| Compound | Symmetry | System | Theory | Remark | Result |
|---|---|---|---|---|---|
| bulk BAs (F-43m) in which C substitutes for 6.25% of the B (N_C = 2.3×10²¹ cm⁻³) | - | non-SOC calculation, ordered array of neutral impurities, host at its undoped r2SCAN lattice constants | TASK on r²SCAN geometries | not checked against measurements | shift of the valence band edge on doping (aligned at the host's cores) -0.140 eV; spectral weight kept by the valence band edge 98 %; share of the valence band edge on C 3.0 %; shift of the conduction band edge on doping (aligned at the host's cores) -0.265 eV; spectral weight kept by the conduction band edge 84 %; share of the conduction band edge on C 10 % |
| 4H-SiC | P6_3mc | defect pair of an O-for-C substitution and an Al-for-Si substitution (OC–AlSi), 4H polytype, charge 0, spin 1/2, on the hexagonal site of C and the quasi-cubic site of Si, about C1 symmetry, nucleus: Si with 4 C at 1.87 to 1.89 Å, 2.9 Å from the atom with the most spin, the 2nd highest in isotropic coupling's size of 3 such | PBEsol on HSE06 geometries | the isotropic part lacks core polarization | isotropic ²⁹Si hyperfine coupling a -26.0 MHz; axial ²⁹Si hyperfine coupling b (A∥ = a + 2b) -1.57 MHz |
| amorphous oxide of In and Zn in the atomic ratio 5:1 | - | 102 O atoms, undefected host, quenched structure no. 3 | DFT-r2SCAN | not checked against measurements; a learned potential made the glass | mean initial-state O 1s binding-energy shift (of the 7 bonded to 2 In and 1 Zn, relative to the mean of all) -0.27 eV; mean initial-state O 1s binding-energy shift (of the 6 bonded to 2 In and 2 Zn, relative to the mean of all) 0.04 eV; mean initial-state O 1s binding-energy shift (of the 19 bonded to 3 In, relative to the mean of all) -0.28 eV; mean initial-state O 1s binding-energy shift (of the 16 bonded to 3 In and 1 Zn, relative to the mean of all) 0.18 eV; mean initial-state O 1s binding-energy shift (of the 47 bonded to 4 In, relative to the mean of all) 0.08 eV; mean initial-state O 1s binding-energy shift (of the 4 bonded to 1 In and 3 Zn, relative to the mean of all) 0.18 eV |
| Ga dangling bond (backed by two As and one O) with added NH2 near the interface of Al2O3 on Ga-terminated GaAs(001) | - | GaAs side, 0.7 Å from interface 1, i.e. the upper (001) face of GaAs with cation termination meeting Al2O3 | DFT-HSE06 | one site in one model; the site was built around H, so may be tight; a lower structure may be missing; the passivant also bonds to other atoms; not checked against measurements | passivation reaction energy (negative if exothermic) exchanging atoms with N2 molecules and H2 molecules (Fermi level at mid-gap of GaAs) -1.79 eV; passivation reaction energy (negative if exothermic) from NH3, releasing 1/2 H2 (Fermi level at mid-gap of GaAs) -0.68 eV |
| bare monoclinic ZrO2(-111) | - | C atom (bonded to 4 F) of intact adsorbed CF4, coverage 0.75 per nm² | r²SCAN ΔSCF on r²SCAN+rVV10 geometries | not checked against measurements | initial-state part of the C 1s shift (relative to C bonded to 4 F in gaseous CF4) 0.92 eV |
| Al(CH3)3 adsorbed on Al-terminated Al3Ti(110) precovered with 6.4 I per nm² | - | 1.4 nm² cell | RPBE//rev-vdW-DF2 | the same calculation in rev-vdW-DF2 missed its lab check on clean surfaces; the layer has a lower arrangement that the search missed | adsorption energy (negative if bound) 0.13 eV |
| tin interfacial diffusion at the coincidence-lattice interface of Cu(111) against Ti(0001) | - | surface cell ratio 4:3, misorientation 30°, Ti strain ε1 = -0.6%, ε2 = -0.6% | RPBE | the same calculation in r2SCAN missed its lab check; an idealized interface | segregation energy from its most stable site in bulk Cu (negative if bound) -0.28 eV |
| reactant complex of the gas-phase protolysis Sc(acac)3 + CH3OH → Sc(CH3O)(acac)2 + Hacac | - | singlet; Hacac: acetylacetone (enol), acac: acetylacetonate | r²SCAN-D4//ωB97X-D3(BJ) | not checked against measurements | enthalpy at 298 K relative to the separated reactants -37.3 kJ/mol |
| silanol-terminated SiO2 (α-cristobalite, (101) face) with 4.9 single ≡Si–OH sites per nm² | - | C atom (in C12H34N4Zr; bonded to 3 H and N; C-N 1.45 Å) of reacted Zr(NEtMe)4 (turned into C12H34N4Zr (with H2 from the slab, on O)), surface coverage 0.61 nm⁻² | r²SCAN ΔSCF on r²SCAN+rVV10 geometries | not checked against measurements; other products may be lower | core-level C 1s binding-energy shift (relative to C bonded to 3 H and N in gaseous Zr(NEtMe)4, a mean over 4 such atoms) 1.20 eV; initial-state part of the C 1s shift (relative to C bonded to 3 H and N in gaseous Zr(NEtMe)4, a mean over 4 such atoms) 1.67 eV; final-state (screening) part of the C 1s shift (relative to C bonded to 3 H and N in gaseous Zr(NEtMe)4, a mean over 4 such atoms) -0.47 eV |
| first transition state in the aqueous cleavage of the Si-Si bond of Si(OH)2-Si on an edge of a ten-atom cage cut from silicon and capped with H, as on a (100) face (a cluster model of silicon) by HF with H3O⁺ | - | 3 further explicit waters, etchant at 1 mol/L, its parts already together, associative path; at this point: Si-F forms and 2 H transfers | B3LYP-D4/C-PCM | - | Si-Si distance (bond to the leaving group) 2.357 Å; magnitude of the imaginary frequency 149 cm-1; Si-F distance (forming bond) 2.095 Å; angle between the forming bond and the bond to the leaving group 82 degrees |
| hydroxylated bixbyite In2O3(111), with 3.4 bridging OH per nm² | - | reaction O-Sn(iPr)(NMe2)2* + H2O → O-Sn(iPr)(NMe2)(OH)* + HNMe2 (co-reactant's ligand exchange; following O-H* + Sn(iPr)(NMe2)3 → O-Sn(iPr)(NMe2)2* + HNMe2; the grafted Sn is bonded to one O of the surface), 1.78 nm² cell | r²SCAN+rVV10 | not checked against measurements | adsorption energy before reaction (negative if bound) -0.80 eV; reaction energy (from the separated reactants to the separated products) 0.20 eV; reaction energy (from the separated reactants to the separated products, at the best site found) -0.17 eV; reaction energy (from the separated reactants to the adsorbed products, before desorption) -1.21 eV; desorption energy of the gaseous product 1.41 eV |
| monoclinic HfO2 | P2_1/c | Au-for-Hf substitution (AuHf), charge state -3, off-site Au (interstitial–vacancy-like), free-carrier scattering neglected, defect concentration 1×10²⁰ cm⁻³ | r²SCAN + T-matrix and Boltzmann transport | this method missed its lab check on dopants that give free carriers; the defect's scattering is probably a little low; the host's anharmonic force constants fit less well than usual | mean phonon-defect scattering rate (1.5 THz) 85 ns⁻¹; mean phonon-defect scattering rate (2 THz) 150 ns⁻¹; mean phonon-defect scattering rate (3 THz) 120 ns⁻¹; mean phonon-defect scattering rate (4 THz) 110 ns⁻¹; mean phonon-defect scattering rate (6 THz) 140 ns⁻¹; mean phonon-defect scattering rate (8 THz) 160 ns⁻¹ |
| theta-Al2O3 | C2/m | interstitial Sb, in the lowest form on its migration path | DFT-r2SCAN | not checked against measurements | relaxation volume (charge -1, Fermi level at the valence band top) 30.5 Å³; relaxation volume (charge -1, Fermi level at the conduction band bottom) 23.3 Å³ |
| a-InGaZnO (In:Ga:Zn = 1:1:4) | - | Zn atom (neighbours O at 1.94, 1.98 and 2.14 Å; H at 1.62 Å; nearest metal Zn at 2.93 Å; 1.62 Å from the defect) at an O vacancy holding one H (charge -1; as H on metal; the missing O was bonded to 1 Ga and 2 Zn; nearest metals Ga at 1.6 Å, Zn at 1.7 Å, Zn at 2.3 Å, Zn at 3.1 Å and Zn at 3.2 Å) | r²SCAN ΔSCF | not checked against measurements; a learned potential made the glass; metals trap two of the electrons, and in HSE06 such forms are almost never as stable as charge +1; without the cell's charged background, about 0.2 eV higher per unit of positive charge | core-level Zn 2p binding-energy shift (relative to its element's mean in the defect-free film) 0.19 eV |
| amorphous oxide of In and Zn in the atomic ratio 1:2 | - | O atom (bonded to 5 Zn at 2.05 to 2.36 Å), undefected host, quenched structure no. 3 | DFT-r2SCAN | such values missed their lab check; a learned potential made the glass | quadrupole coupling C_Q of ¹⁷O -2.75 MHz; field-gradient asymmetry η 0.89 |
| ceria (CeO2) | Fm-3m | Ir-for-Ce substitution (IrCe) | DFT-HSE06 | this charge state isn't settled | distance from the Ir atom to its nearest neighbour, O (charge +7) 1.84 Å; displacement of the Ir atom from the lattice site (charge +7) 0.59 Å; distance from the Ir atom to its nearest neighbour, O (charge +6) 1.86 Å; displacement of the Ir atom from the lattice site (charge +6) 0.55 Å; distance from the Ir atom to its nearest neighbour, O (charge +4) 1.86 Å; displacement of the Ir atom from the lattice site (charge +4) 0.33 Å |
| pristine (111) facet of Al | - | ordered monolayer of the thiol C2H6S (R-SH → RS* + ½ H2, R = ethyl) | r²SCAN+rVV10 on rev-vdW-DF2 geometries | not checked against measurements; a thicker slab binds a little more weakly; a small difference, which magnifies errors | reaction energy per added molecule (on going from 3.63 to 4.15 per nm², negative if favourable) -0.8 eV; reaction energy per added molecule (on going from 4.15 to 4.84 per nm², negative if favourable) -1.3 eV |
| orthorhombic Mo2C | Pbcn | F in an interstitial position (F(i)), preferred site, F from HF with H2 evolution | PBEsol on rescaled r²SCAN geometries | not checked against measurements | solution energy (without zero-point energy) 3.63 eV; solution energy (with zero-point energy from r2SCAN) 3.58 eV |
| amorphous In-Ga-Zn oxide (In:Ga:Zn = 4:2:3) | - | Zn atom (bonded to 4 O; 3.68 Å from the defect) at an O vacancy holding one H (charge -1; as H on metal; the missing O was bonded to 1 In, 1 Ga and 1 Zn; nearest metals Ga at 1.8 Å, Zn at 2.5 Å, In at 2.6 Å, Zn at 3.0 Å and In at 3.5 Å) | LAK on r²SCAN geometries | such values missed their lab check; a learned potential made the glass; it may ionize in a larger cell; metals trap two of the electrons, and in HSE06 such forms are almost never as stable as charge +1 | quadrupole coupling C_Q of ⁶⁷Zn 26.3 MHz |
| gas-phase formation of Rh(PH2)Cl2 and HCl from RhCl3 and PH3 by protonolysis | - | - | PW6B95-D3(BJ)//ωB97X-D3(BJ) | the same calculation in ωB97M-V missed its lab check on activation energies; a ground state's spin is unsure | activation enthalpy at 298 K (from separated reactants, triplet path) -61.4 kJ/mol |
| formation of RhH(Me-amd)(OH)(CO)2 from Rh(Me-amd)(CO)2 and H2O by gas-phase oxidative addition | - | Me-amd: N,N'-dimethylacetamidinate | transition-state theory with Eckart tunneling on PBE0-D3(BJ)//ωB97X-D3(BJ) | the same calculation in ωB97M-V missed its lab check on rates; may be far slower at low pressure | log10 of the rate constant in cm³ molecule⁻¹ s⁻¹ (100 °C, high-pressure limit) -38.0; log10 of the rate constant in cm³ molecule⁻¹ s⁻¹ (200 °C, high-pressure limit) -32.9; log10 of the rate constant in cm³ molecule⁻¹ s⁻¹ (300 °C, high-pressure limit) -29.5; log10 of the rate constant in cm³ molecule⁻¹ s⁻¹ (400 °C, high-pressure limit) -27.0 |
| organosilicate glass (SiCOH) with one methyl group to each Si (modelled as Si22C22O33H66) | - | reaction Si-CH3 + HBr → Si-Br + CH4 of one molecule with one Si-CH3 bond, mean over 3 typical bonds | r²SCAN on r²SCAN+rVV10 geometries | the same calculation in r2SCAN+rVV10 missed its lab check on reaction energies; the glass is a bond-switching model | reaction energy (from the free gas and the empty glass, with the by-product removed to the gas, negative if favourable) -0.99 eV |
| gaseous Cu(NMe2)2 | - | name: bis(dimethylamido)copper | binary-encounter-Bethe (BEB) theory on Hartree-Fock orbitals with an ωB97M-V threshold | not checked against measurements; its ionization threshold is unsure | total electron-impact ionization cross section at 8 eV 0.194 Å²; total electron-impact ionization cross section at 10 eV 0.664 Å²; total electron-impact ionization cross section at 12 eV 1.33 Å²; total electron-impact ionization cross section at 15 eV 2.80 Å²; total electron-impact ionization cross section at 20 eV 6.39 Å² |
| Si dangling bond back-bonded to three O atoms near the interface of SiO2 on Si0.75Ge0.25(110) strained to Si | - | 4.3 Å into the amorphous SiO2 from interface 2, total charge 0, reaction: Si-H + NH3 → Si-NH2 + H2 | HISS | one path at one site in one model; an end point may not be fully relaxed; may include a change elsewhere in the stack; the path dips below its end; not checked against measurements | energy of the final state relative to the neutral passivated site alone and NH3 in the gas 0.12 eV |
| zircon-type ZrSiO4 | - | Ba-for-Si substitution (BaSi) | DFT-r2SCAN | - | unpaired electrons (charge +3) 1; unpaired electrons (charge +1) 1; unpaired electrons (charge 0) 0.0; unpaired electrons (charge -1) 1; unpaired electrons (charge -2) 0.0; local moment on the Ba atom (charge +3, in its PAW sphere) 0.00 μB |
| gaseous MnO | - | name: manganese monoxide | G0W0@ωB97X-D3(BJ)//ωB97X-D3(BJ) | not checked against measurements | binding energy of occupied level 1 (counted from the highest, with levels of like energy grouped) 8.9 eV; binding energy of occupied level 2 (counted from the highest, with levels of like energy grouped) 8.9 eV; binding energy of occupied level 3 (counted from the highest, with levels of like energy grouped) 10.2 eV; binding energy of occupied level 4 (counted from the highest, with levels of like energy grouped) 11.1 eV; binding energy of occupied level 5 (counted from the highest, with levels of like energy grouped) 12.4 eV; binding energy of occupied level 6 (counted from the highest, with levels of like energy grouped) 12.4 eV |
| HF- and H3O⁺-induced rupture of the Si-O linkage in the Si(C6H5)(OH)2-OSiH3 cluster (a model of a low-k film or a silane monolayer) in aqueous solution | - | 3 extra explicit H2O, [preassociated etchant] = 1 M, associative mechanism | ωB97M-V/SMD//B3LYP-D4 | this method missed its lab check | electronic energy of the reactant complex relative to the separated reactants -50.1 kJ/mol; electronic energy of the first transition state relative to the separated reactants (Si-F forms and 2 H transfers) -13.3 kJ/mol; electronic energy of the first intermediate relative to the separated reactants (adduct) -58.2 kJ/mol; electronic energy of the second transition state relative to the separated reactants (H transfer) -25.3 kJ/mol; electronic energy of the second intermediate relative to the separated reactants (adduct) -30.3 kJ/mol; electronic energy of the third transition state relative to the separated reactants (H transfer) -26.6 kJ/mol |
| (0001) surface of β-Si3N4 bearing 6.0 NH2 and 6.0 NH per square nanometer | - | band of the scissor of NH2 bonded to Si (one mode per cell) at the reacting site after the step N-HfCl3* + N2H4 → N-HfCl2(NHNH2)* + HCl (earlier: HfCl4 binds at N-H and loses Cl as HCl), lateral cell size 1.5 nm² | rev-vdW-DF2 | not checked against measurements; the product may have lower forms | infrared intensity (per cell, field normal to the surface) 15 km/mol |
| added Al atom in a-GeS2 | - | q = +3 e, Fermi level in mid-gap, arithmetic mean over the global-minimum sites of the cells | r²SCAN+rVV10 on r²SCAN geometries | not checked against measurements; a learned potential made the glass; charge or spin leaves the guest in some cells; the guest binds to a flaw of the glass in some cells | solution energy (against bulk Al) 0.53 eV; solution energy (against a free Al atom) -3.21 eV |
| added Au atom in a-Ni60Nb40 | - | atom relaxed after insertion at the largest voids, unweighted mean over sites | RPBE on r²SCAN geometries | not checked against measurements; a learned potential made the glass | solution energy (against bulk Au) 0.81 eV; solution energy at the easiest hop's saddle (against bulk Au) 1.85 eV |
| monoclinic (P21/c) ZrO2 with Si on 3.12% of the cation sites and Ti on 3.12% of the cation sites | - | stress-free, one quasi-random Zr30SiTiO64 cell | r²SCAN+rVV10 | not checked against measurements; the polar phase is strongly distorted | energy relative to the polar Pca21 phase -30.0 meV per formula unit |
| cubic ordered AlSb0.125As0.875 | F-43m | Ni in an interstitial position (Ni(i)), ordered phase of the alloy | r²SCAN with HSE06 band edges | a lower state may be missing | zero phonon line (electron capture at charge +1) 1.16 eV; relaxation energy (electron capture at charge +1) 0.17 eV; emission width at 300 K (electron capture at charge +1) 0.24 eV |